Calculated properties

We ran r2SCAN on Nb₃As (space group Pm3̄n) (+2.25% [001]/[110] shear strain) (remark: doubtful) and found that its electronic DOS in a window of about ±0.2 eV centered on the Fermi energy is 0.411 states/eV per atom.